Simulation summary

The reaction [C4H11O3Si]* + Ru(tmm)(CO)3 → [C4H11O3Si]Ru(tmm)(CO)2* + CO (Ru(tmm)(CO)3 = tricarbonyl(trimethylenemethane)ruthenium) at a full inhibitor layer of butyltrihydroxysilane (bound by Si(nBu)(OH)3 → SiC4H11O3* + H*; 2.8 per nm²) on methyl-terminated amorphous SiO2 with residual OH (2.8 Si-CH3 and 1.4 OH per nm²), a model of SiOCH (cell footprint 1.45 nm², gas pressure set to 10 Pa) was studied in transition-state theory on optB88-vdW//r2SCAN+rVV10 (remark: not checked against measurements; an unconfirmed saddle; one patch of a glass that a learned potential made; the slab may have a lower form; with estimated vibrations), where its Arrhenius activation energy of the reaction from the adsorbed state at 250 °C equals 1.81 eV, its log10[k(250 °C)/s⁻¹] for the adsorbed precursor state reacting equals -4.4, its log10 of the reverse rate constant in s⁻¹ at 250 °C equals 8.3 and its log10 of the reactive uptake coefficient at 250 °C equals -15.1.